DFT results

## Hg2Zn5S7 (I-4m2, no. 119)
DFT (PBEsol) results
remark: without LO-TO splitting
top zone-centre optical mode: 323 cm^-1

## Rb4OsO4 (C2/m, no. 12)
MACE-MPA-0+D3(BJ) (machine-learned potential) results
remark: without LO-TO splitting
top zone-centre optical mode: 657 cm^-1